First-principles data

formula, space group, case, method, remark, result
Al6S3Se2Te, P3m1, using the Ga6TeSe2S3 cell parameters, HSE06+D3, -, average nearest-neighbor distance 2.418 Å; average Al-site bond length (4 nearest neighbors) 2.456 Å
Hg4STe3, P-43m, "+1.5% biaxial strain in the (001) plane, other dimensions held", r²SCAN, -, average nearest-neighbor distance 2.734 Å; distance from sulfur to the closest atom in its first coordination shell 2.658 Å; first-shell S bond distance (max.) 2.658 Å
AuCuHf2Sc4, Pmmm, +1.5% [010]/[001] shear strain, r²SCAN, -, average nearest-neighbor distance 2.944 Å; distance from gold to the closest atom in its first coordination shell 2.885 Å; first-shell Au bond distance (max.) 3.203 Å
antiperovskite Co4N, -, +2.25% biaxial (001) strain at constant perpendicular cell length, GGA-PBEsol, -, average nearest-neighbor distance 2.016 Å; distance from cobalt to the closest atom in its first coordination shell 1.841 Å; first-shell Co bond distance (max.) 2.663 Å
Ag5Al9Pd, R3, +3.6% biaxial (10-10) strain at constant perpendicular cell length, r²SCAN, -, average nearest-neighbor distance 2.622 Å; distance from silver to the closest atom in its first coordination shell 2.625 Å; first-shell Ag bond distance (max.) 3.302 Å
CaTaNbFe3, I4/mmm, on the lattice of CaTaNbRu3, GGA-PBEsol, doubtful, average nearest-neighbor distance 2.670 Å; average Fe-site bond length (first coordination sphere) 2.739 Å
SnTe, Pnma, "+1% strain along the [010] axis, no transverse cell relaxation", r²SCAN+rVV10, -, average nearest-neighbor distance 2.949 Å; distance from tellurium to the closest atom in its first coordination shell 2.949 Å; first-shell Te bond distance (max.) 2.997 Å
orthorhombic BaSi2, Pnma, "+3.6% biaxial strain in the (100) plane, other dimensions held", r²SCAN, -, average nearest-neighbor distance 2.753 Å; distance from silicon to the closest atom in its first coordination shell 2.402 Å; first-shell Si bond distance (max.) 2.418 Å
Ge4Ni6Pt, P3m1, +4.5% [11-20]/[0001] shear strain, r²SCAN, -, average nearest-neighbor distance 2.365 Å; distance from nickel to the closest atom in its first coordination shell 2.269 Å; first-shell Ni bond distance (max.) 3.200 Å
Ta3WAl12, Immm, "+3% biaxial strain in the (001) plane, other dimensions held", r²SCAN, -, average nearest-neighbor distance 2.700 Å; distance from aluminum to the closest atom in its first coordination shell 2.680 Å; first-shell Al bond distance (max.) 2.929 Å
Tl4SiGeS10, P1, on the lattice of In4SiGeS10, r²SCAN, -, average nearest-neighbor distance 2.272 Å; average Tl-site bond length (4 nearest neighbors) 2.610 Å
C4H9N, P21/c, +6.75% [100]/[010] shear strain, HSE06+D3, -, average nearest-neighbor distance 1.082 Å; distance from nitrogen to the closest atom in its first coordination shell 1.024 Å; first-shell N bond distance (max.) 1.025 Å
AuGaSe2, C2/m, using the AuAlSe2 cell parameters, r²SCAN, -, average nearest-neighbor distance 2.435 Å; average Ga-site bond length (6 nearest neighbors) 2.559 Å
Ta2W5, C2/m, +3% biaxial (001) strain at constant perpendicular cell length, r²SCAN, -, average nearest-neighbor distance 2.793 Å; distance from tantalum to the closest atom in its first coordination shell 2.819 Å; first-shell Ta bond distance (max.) 3.292 Å
CdNiY2, P21/m, using the Y2NiZn cell parameters, r²SCAN, -, average nearest-neighbor distance 2.816 Å; average Cd-site bond length (9 nearest neighbors) 2.971 Å
CCdN2, I-42d, using the ZnCN2 cell parameters, GGA-PBEsol, -, average nearest-neighbor distance 1.445 Å; average Cd-site bond length (4 nearest neighbors) 2.160 Å
Au4AlGa3Te8, P1, on the lattice of Ag4AlGa3Te8, GGA-PBEsol, -, average nearest-neighbor distance 2.649 Å; average Au-site bond length (5 nearest neighbors) 2.920 Å
AgCu3In5, I-4m2, +3% [001]/[100] shear strain, r²SCAN, -, average nearest-neighbor distance 2.665 Å; distance from silver to the closest atom in its first coordination shell 2.668 Å; first-shell Ag bond distance (max.) 3.183 Å
Cu5Mn, Cmmm, using the MnNi5 cell parameters, GGA-PBEsol, -, average nearest-neighbor distance 2.460 Å; average Cu-site bond length (12 nearest neighbors) 2.469 Å
As6BIn5, Pm, +2% biaxial (001) strain at constant perpendicular cell length, r²SCAN, -, average nearest-neighbor distance 2.481 Å; distance from indium to the closest atom in its first coordination shell 2.603 Å; first-shell In bond distance (max.) 2.812 Å
VCoSb, F-43m, spins tetrahedral, GGA-PBEsol, -, average nearest-neighbor distance 2.488 Å
As4Ga2Sr3, C2/c, +1.6% biaxial (100) strain at constant perpendicular cell length, HSE, -, average nearest-neighbor distance 2.707 Å; distance from gallium to the closest atom in its first coordination shell 2.493 Å; first-shell Ga bond distance (max.) 2.567 Å
C24H15F6O8PSe8, P-1, using the C24H15F6O8PS8 cell parameters, rVV10, -, average nearest-neighbor distance 1.345 Å; average Se-site bond length (2 nearest neighbors) 1.897 Å
Ba6SnO8, Fm-3m, on the lattice of Sr6SnO8, r²SCAN, -, average nearest-neighbor distance 2.330 Å; average Ba-site bond length (6 nearest neighbors) 2.565 Å
CSi, P3m1, +2.25% [11-20]/[0001] shear strain, HSE, -, average nearest-neighbor distance 1.874 Å; distance from carbon to the closest atom in its first coordination shell 1.873 Å; first-shell C bond distance (max.) 1.889 Å
Cu2SeTe2Ti, Cmc21, "-1.5% strain along the [010] axis, no transverse cell relaxation", r²SCAN, -, average nearest-neighbor distance 2.455 Å; distance from tellurium to the closest atom in its first coordination shell 2.621 Å; first-shell Te bond distance (max.) 2.893 Å
As4Ga3In2Sb, I-4m2, "+2% strain along the [100] axis, no transverse cell relaxation", r²SCAN, -, average nearest-neighbor distance 2.560 Å; distance from gallium to the closest atom in its first coordination shell 2.501 Å; first-shell Ga bond distance (max.) 2.527 Å
BaCa2NP, P4/mmm, on the lattice of SrCa2NP, r²SCAN, -, average nearest-neighbor distance 2.595 Å; average Ba-site bond length (2 nearest neighbors) 2.519 Å
InMn5, Cmmm, "+2% strain along the [010] axis, no transverse cell relaxation", GGA-PBEsol, -, average nearest-neighbor distance 2.425 Å; distance from manganese to the closest atom in its first coordination shell 2.283 Å; first-shell Mn bond distance (max.) 2.731 Å
FeV2, P-3m1, using the V2Ru cell parameters, GGA-PBEsol, -, average nearest-neighbor distance 2.531 Å; average Fe-site bond length (14 nearest neighbors) 2.738 Å
CoNb4, Ibam, using the Zr4Co cell parameters, r²SCAN, -, average nearest-neighbor distance 2.662 Å; average Nb-site bond length (first coordination sphere) 3.173 Å
AuHf3, P4/mmm, -, r²SCAN, doubtful, average nearest-neighbor distance 2.994 Å; length of lattice vector c 8.120 Å